compound; symmetry; system; method; electron affinity [eV]
La3SbO3; #12; (1 0 0) surface, terminated by O over La2Sb, from the bulk band edges; HSE06; 1.45
zinc beryllium selenide ZnBeSe2; #115; (1 0 0) surface, terminated by BeSe over ZnSe, from the bulk band edges; HSE06; 2.86
BaBiO2Cl; #63; (0 1 0) surface, terminated by Cl over Ba, from the bulk band edges; r²SCAN; 2.36
Ba3TeS2; #164; (10-11) surface, terminated by half a plane of Ba over S, Ba and Te, from the bulk band edges; r2SCAN+rVV10; 2.07
Sr2VO4Cl; #57; (0 1 1) surface, terminated by O over Cl, from the bulk band edges; r²SCAN; 2.79
aluminum vanadium oxide Al2V4O9; #15; (1 0 0) surface, terminated by Al2O3 over O, from the bulk band edges; r2SCAN+U; 4.93
strontium copper oxide Sr3Cu2O5; #71; (1 1 0) surface, terminated by Sr3Cu2O3 over 2 O, from the bulk band edges; r²SCAN; 2.44
BaSr3O4; Pm-3m; (100) surface, ending in Sr2O2 over BaSrO2, from the bulk band edges; r²SCAN; 0.62
stannite CuZn2GaS4; -; (0 0 1) surface, terminated by half a plane of Zn over 2 S, from the bulk band edges; r²SCAN; 3.29
Zn2SnSiAs4; #82; (1 1 0) surface, terminated by ZnSnAs2 over As, from the bulk band edges; HSE06; 3.90
Sr(NO3)2; #205; (1 0 0) surface, terminated by 2 O over N, O, Sr, O, N and O, from the bulk band edges; r²SCAN; 4.24
strontium molybdenum oxide Sr2MoO4; #61; (0 1 0) surface, terminated by O over Sr, from the bulk band edges; r2SCAN+U; 1.20
GeO2; #33; (0 1 0) surface, terminated by O over Ge, O and O, from the bulk band edges; r²SCAN; 5.35
ZnInGaTe3S; P1; (001) surface, ending in half a plane of Ga over 2 Te, from the bulk band edges; r2SCAN+rVV10; 3.72
B; Pnnm; (011) surface, ending in B over B, B and B, from the bulk band edges; r²SCAN; 3.49
MgCd3O4; P-43m; (210) surface, ending in half a plane of MgCd over O, from the bulk band edges; r²SCAN; 4.76
BaPbSi2O6; #63; (0 1 0) surface, terminated by Ba over 4 O, from the bulk band edges; r²SCAN; 0.29
Ga7BN8; #8; (0 0 1) surface, terminated by N over Ga2N, from the bulk band edges; HSE06; 2.77
Ca2BiO2(AsO4); #36; (0 1 0) surface, terminated by 2 O over OAs, from the bulk band edges; HSE06; 3.02
CuAlTeSe; I212121; (110) surface, ending in CuAlTe2 over CuAlSe2, from the bulk band edges; r²SCAN; 4.00
Cs2HfF6; P-3m1; (01-11) surface, ending in 2 F over F, from the bulk band edges; r²SCAN; 0.83
vacancy-ordered double perovskite Rb2PdBr6; Fm-3m; (110) surface, ending in 2 Br over Rb2PdBr2, from the bulk band edges; HSE06; 5.97
wurtz-kesterite Ag2FeSiS4; -; (0 1 1) surface, terminated by half a plane of Ag over Ag and S, from the bulk band edges; r²SCAN; 4.34
lithium barium rhenium nitride LiBa2ReN4; #11; (0 0 1) surface, terminated by Ba over LiN, from the bulk band edges; r²SCAN; 1.00